Ga$_{2}$GeS (space group I-42d) was studied in HSE06 with spin-orbit coupling where it matters, over all directions, where its average electron effective mass equals 0.11 m_e.
Within r2SCAN, without spin-orbit coupling, over all directions, chalcopyrite MgSnAs$_{2}$ is found to have an average electron effective mass of 0.10 m_e.
Within r2SCAN, without spin-orbit coupling, over all directions, In$_{3}$Al$_{5}$O$_{12}$ (space group Ia-3d) is found to have an average electron effective mass of 0.31 m_e.
Sc$_{2}$GeTe$_{4}$ (space group C2/m) was studied in r2SCAN, without spin-orbit coupling, over all directions, where its average electron effective mass equals 0.39 m_e.
Within r2SCAN, without spin-orbit coupling, over all directions, Ca2P2Se6 (space group P21/c) is found to have an average electron effective mass of 1.55 m_e.
Within HSE06 with spin-orbit coupling where it matters, K2SnAs2S6 (space group P-3) is found to have an average electron effective mass of 0.47 m_e.
Within r2SCAN, without spin-orbit coupling, over all directions, BiScO$_{4}$ (space group P2/c) is found to have an average electron effective mass of 0.45 m_e.
Within HSE06 with spin-orbit coupling where it matters, over all directions, Ag$_{2}$BeSiS$_{4}$ (space group I-4) is found to have an average electron effective mass of 0.29 m_e.
MgBe$_{2}$P$_{2}$ (space group P-3m1) was studied in r2SCAN+rVV10, without spin-orbit coupling, over all directions, where its average electron effective mass equals 0.33 m_e.
Within r2SCAN meta-GGA, MgBe$_{2}$Se$_{3}$ (space group Cmc2$_{1}$) is found to have an average electron effective mass of 0.50 m_e.
Within r2SCAN, without spin-orbit coupling, over all directions, BaSr$_{2}$(PO$_{4}$)$_{2}$ (space group R-3m) is found to have an average electron effective mass of 1.10 m_e.
AgZnGaTe3 (space group Cm) was studied in HSE06 with spin-orbit coupling where it matters, over all directions, where its average electron effective mass equals 0.11 m_e.
Within HSE06 with spin-orbit coupling where it matters, over all directions, HgIn2O4 (space group Fd-3m) is found to have an average electron effective mass of 0.18 m_e.
Within r2SCAN, without spin-orbit coupling, over all directions, K$_{2}$BeO$_{2}$ (space group P2$_{1}$/c) is found to have an average electron effective mass of 0.48 m_e.
Within r2SCAN, without spin-orbit coupling, over all directions, Sr5(AsO4)3F (space group P63/m) is found to have an average electron effective mass of 0.47 m_e.
BaAu$_{2}$SiSe$_{4}$ (space group I222) was studied in HSE06 with spin-orbit coupling where it matters, over all directions, where its average electron effective mass equals 0.28 m_e.
Within HSE06 with spin-orbit coupling where it matters, over all directions, stannite CuZn$_{2}$GaSe$_{4}$ is found to have an average electron effective mass of 0.14 m_e.
K$_{2}$TiF$_{6}$ (space group P-3m1) was studied in r2SCAN+U+rVV10, without spin-orbit coupling, over all directions, where its average electron effective mass equals 27.51 m_e.
MgZrN$_{2}$ (space group I4$_{1}$/amd) was studied in r2SCAN meta-GGA, where its average electron effective mass equals 0.29 m_e.
SiSe (space group C2/m) was studied in HSE06 with spin-orbit coupling where it matters, over all directions, where its average electron effective mass equals 0.37 m_e.
Within HSE06 with spin-orbit coupling where it matters, over all directions, SrGa$_{2}$Te$_{4}$ (space group Cccm) is found to have an average electron effective mass of 0.24 m_e.
BaZnCl4 (space group Pnna) was studied in r2SCAN meta-GGA, where its average electron effective mass equals 0.53 m_e.
Within r2SCAN, without spin-orbit coupling, over all directions, chalcopyrite BeSiAs$_{2}$ is found to have an average electron effective mass of 0.34 m_e.
chalcopyrite AgAlS$_{2}$ was studied in HSE06 with spin-orbit coupling where it matters, over all directions, where its average electron effective mass equals 0.25 m_e.
Within HSE06 with spin-orbit coupling where it matters, over all directions, Mg$_{2}$Al$_{2}$S$_{5}$ (space group P-3m1) is found to have an average electron effective mass of 0.45 m_e.
BaCdF$_{4}$ (space group I4$_{1}$/amd) was studied in r2SCAN+rVV10, without spin-orbit coupling, over all directions, where its average electron effective mass equals 0.53 m_e.
Within HSE06 with spin-orbit coupling where it matters, over all directions, tetragonal double perovskite Ba$_{2}$HoTaO$_{6}$ (remark: without spin-orbit coupling) is found to have an average electron effective mass of 0.64 m_e.
Within HSE06 with spin-orbit coupling where it matters, over all directions, NiSnBr6 (space group P-31c) (remark: without spin-orbit coupling) is found to have an average electron effective mass of 1.26 m_e.
Ga4SnSe7 (space group Pc) was studied in HSE06 with spin-orbit coupling where it matters, over all directions, where its average electron effective mass equals 0.31 m_e.
Within HSE06 with spin-orbit coupling where it matters, over all directions, Tl2ZnSnS4 (space group I-42m) is found to have an average electron effective mass of 0.36 m_e.
Sr$_{5}$Sb$_{2}$O$_{2}$ (space group Ima2) was studied in r2SCAN+rVV10, without spin-orbit coupling, over all directions, where its average electron effective mass equals 0.44 m_e.
LaZnGeH (space group P3m1) was studied in HSE06 with spin-orbit coupling where it matters, over all directions, where its average electron effective mass equals 0.26 m_e.